According to r²SCAN, copper zirconium ruthenium oxide (Cu2ZrRuO6) (#4) has a formation energy of -1.7 eV/atom.

According to GGA-PBEsol, iron nickel carbide (Fe3Ni3C) (#57) has a density of 8.44 g/cm³, an energy above competing phases of 134 meV/atom and a states at Fermi level of 0.65 per eV per atom.